1. SiGe (F-43m) with V replacing 1.56% of the Ge atoms (3.7×10²⁰ cm⁻³), ordered alloy phase, periodic dopants in the neutral charge state, undoped r2SCAN lattice vectors, spin-orbit effects omitted: r2SCAN (remark: not checked against measurements) energy shift upon doping of the lowest majority-spin level of the split conduction band minimum 0.036 eV, percentage spectral weight in the lowest-lying majority-spin level of the split conduction band bottom 81 %, change in energy on doping of the second-lowest component of the split majority-spin conduction band edge 0.175 eV, majority-spin spectral weight of the second-lowest split conduction-band-edge level 9 %
2. silicon-doped GaAlAs$_{2}$ (P-4m2) with [Si_As] = 1.4×10²¹ cm⁻³ (6.25% of that sublattice), ordered alloy phase, periodic dopants in the neutral charge state, undoped r2SCAN lattice vectors, spin-orbit effects omitted: TASK on r²SCAN geometries (remark: not checked against measurements) ΔE of the lowest split CBM level (doped minus undoped) 0.067 eV, unfolded spectral weight of the lowest component of the split conduction band minimum 50 %, shift with doping of the next-to-lowest level of the split conduction band minimum (CBM) 0.196 eV, spectral weight of the second-lowest level formed by splitting of the conduction band edge E$_{c}$ 48 %
3. GaAlAs2 (P-4m2) with Mg on 12.5% of the Ga sites (1.4×10²¹ cm⁻³), ordered alloy, periodic array of neutral dopants, at the undoped r2SCAN lattice, no spin-orbit coupling: TASK on r²SCAN geometries (remark: not checked against measurements) ΔE of the lowest split CBM level (doped minus undoped) 0.063 eV, unfolded spectral weight of the lowest component of the split conduction band minimum 49 %, shift with doping of the next-to-lowest level of the split conduction band minimum (CBM) 0.476 eV, spectral weight of the second-lowest level formed by splitting of the conduction band edge E$_{c}$ 35 %